Calculated properties

crystal	space group	case	method	formation energy from the elements [eV atom⁻¹]	experiment
ZnV$_2$C MAX phase	-	-	DFT-r2SCAN	-0.43	-
SnPtMg$_2$	F$\bar{4}$3m	-	DFT-PBE	-0.36	-
Pd$_2$ScB	P6$_2$22	-	DFT-r2SCAN	-0.68	-
SbAsF8	P21/m	-	r2SCAN+rVV10	-2.39	-
CdCsSb	P6$_3$/mmc	-	DFT-r2SCAN	-0.53	-
CoHf$_2$	Fddd	spin-restricted	DFT-PBE	-0.28	-
Hg$_4$AsSeBr	R3m	-	r2SCAN+rVV10	-0.17	-
Hg$_8$O$_5$Br$_2$	P1	-	r2SCAN+rVV10	-0.36	-
Mn$_2$PrO$_5$	Pbam	-	r2SCAN+U	-2.60	-
V$_5$Mn$_2$O$_8$	C2	-	r2SCAN+U	-2.17	-
MgCaCs$_2$F$_6$	Fm$\bar{3}$m	-	DFT-PBE	-3.32	-
SrFe$_2$O$_7$B$_2$	R$\bar{3}$	-	r2SCAN+U	-2.40	-
Co$_3$Fe$_3$Hf$_2$B$_4$	P6/mmm	-	DFT-r2SCAN	-0.41	-
Ir$_3$Rh$_3$Sc$_2$B	Fmm2	spin-restricted	DFT-r2SCAN	-0.82	-
beryllium arsenide	P4$_2$/nmc	-	DFT-r2SCAN	-0.17	-
iron(III) hydroxide	R3c	-	r2SCAN+U+rVV10	-1.29	Fe(OH)3 (phase not stated): formation enthalpy = -823 kJ/mol (298.15 K)
CoFeB	Ima2	-	DFT-PBE	-0.29	-
LuBi(BO3)2	P312	-	DFT-r2SCAN	-2.63	-
Li$_5$CdGeBi	R3m	-	DFT-HSE06	-0.45	-
BeLiNaCl$_4$	I$\bar{4}$	-	DFT-PBE	-1.70	-
antiperovskite PbCa$_3$O	Pm$\bar{3}$m	spin-restricted	DFT-r2SCAN	-1.76	-
TiNiP	Pnma	-	DFT-PBE	-1.09	-
CaAlSiH	P3m1	-	r2SCANh	-0.47	-
CoMnO$_5$P	C2/c	-	r2SCAN+rVV10	-2.08	-